Mn at the Σ3 (112)[1-10] symmetric tilt grain boundary in fcc Ir, substituting on the most compressed Ir site, one solute atom per 0.72 nm² by r2SCAN (remark: this method missed its lab check) → solute segregation energy, referenced to a substitutional site in bulk Ir (negative values favour segregation) 0.14 eV